First-principles data

ordered Ge0.5Sn0.5S0.25Te0.625Se0.125 (P2/m, No. 10); DFT (r2SCAN); enthalpy of formation -0.14 eV per atom
Fe7GaAl4 (P-3m1, No. 164); hybrid DFT (HSE06); enthalpy of formation -0.15 eV per atom
W2Ir3Ni3 (P-6m2, No. 187); DFT (PBEsol); enthalpy of formation -0.23 eV per atom
Nb2CoAl3 (Cmmm, No. 65); mBEEF (remark: doubtful: it includes the strain energy of another functional's geometry); enthalpy of formation -0.34 eV per atom
Ta2SC (P63/mmc, No. 194); DFT (r2SCAN); enthalpy of formation -0.82 eV per atom
AcCd2BiO6 (R3), R3 order with 40% unlike pairs; hybrid DFT (HSE06); enthalpy of formation -1.58 eV per atom
BiInSe3 (R3m, No. 160); WC (remark: doubtful: it includes the strain energy of another functional's geometry); enthalpy of formation -0.43 eV per atom
AgIn (R-3m, No. 166); DFT (r2SCAN); enthalpy of formation 0.02 eV per atom
Co5Ge (P-3m1, No. 164); hybrid DFT (HSE06); enthalpy of formation -0.22 eV per atom
YHf4Ni5 (P4/mmm, No. 123); DFT (r2SCAN); enthalpy of formation -0.41 eV per atom
Sr3WS6 (C2/m); WC (remark: doubtful: it includes the strain energy of another functional's geometry); enthalpy of formation -1.34 eV per atom
Ca2Ag2ZrSe4S (Cm, No. 8); BLYP (remark: doubtful: it includes the strain energy of another functional's geometry); enthalpy of formation -1.30 eV per atom
wolframite-type ScNbO4 (P2/c, No. 13); TPSS (remark: doubtful: it includes the strain energy of another functional's geometry); enthalpy of formation -3.13 eV per atom
Cd2PbSiAs4 (I-42m); DFT (PBEsol); enthalpy of formation 0.01 eV per atom
1T-PdSe2 (P-3m1); RPA@r2SCAN; enthalpy of formation -0.28 eV per atom
Al4SSe5 (C2/m); AM05 (remark: doubtful: it includes the strain energy of another functional's geometry); enthalpy of formation -0.77 eV per atom
Al2SiO5 (Cmcm, No. 63); hybrid DFT (HSE06); enthalpy of formation -2.96 eV per atom [expt.: Al2SiO5 (sillimanite, Pnma): formation enthalpy -3.3525 eV/atom (298 K)]
Nb2CoZn (P4/mmm, No. 123); RPA@r2SCAN; enthalpy of formation -0.03 eV per atom
Mn2IrN (P-6m2, No. 187); r2SCAN+rVV10 (remark: doubtful: it includes the strain energy of another functional's geometry); enthalpy of formation -0.18 eV per atom
Nb3As2 (P4/m, No. 83); BEEF-vdW; enthalpy of formation -0.55 eV per atom
In2GaAs3 (P-4m2, No. 115); DFT (r2SCAN); enthalpy of formation -0.39 eV per atom
C18H10Cl2O2S2 (P-1, No. 2); rVV10; enthalpy of formation -0.20 eV per atom
NdBiTe (P4/nmm, No. 129); DFT (PBEsol) (remark: doubtful: the run may have ended in a false, metastable or unconverged electronic or spin state); enthalpy of formation -1.02 eV per atom
WRu2Zn (Fm-3m, No. 225); DFT (r2SCAN); enthalpy of formation -0.18 eV per atom